Crystal & Symmetry & System & Functional & Remark & Result \\
\hline
Cs2FI & P4/mbm, No. 127 & - & vdW-DF-C09 & - & volume 38.0 Å³/atom \\
RuIr & C2/m, No. 12 & (100) surface plane, slab thickness = 4.4 Å & PBEsol & - & mean distance to the nearest neighbour 2.560 Å; distance between the film's outermost nuclei 2.063 Å; shortest distance between two atoms 2.541 Å \\
SiGe3N4O2 & P1 & - & MACE-MPA-0 (machine-learned potential) & - & volume 13.7 Å³/atom \\
ScGaN2 & R-3m & neutral Sc-on-Ga antisite, 28-atom cell, from the pure elements & PBEsol & - & formation energy -3.47 eV \\
CoAg & P4/mmm, No. 123 & - & EAM (force field) & doubtful: the cell and its end members may not have kept one structure & energy of mixing from Ag and Co in the Fm-3m structure 199.2 meV/atom \\
LaIn3 & Pm-3m, No. 221 & (111) surface plane, slab thickness = 8.2 Å & LDA & doubtful: it includes the strain energy of another functional's geometry & surface energy 0.92 J/m2 \\
Ba4Se3S5 & P1 & - & PBE0 & - & calculated band gap 2.75 eV \\
beta-PbO & - & ultrathin sheet, 2 monolayers & r²SCAN+D3(BJ) & - & mean distance to the nearest neighbour 2.228 Å; height between the outermost atoms 8.724 Å; mean spacing of the layers 5.997 Å \\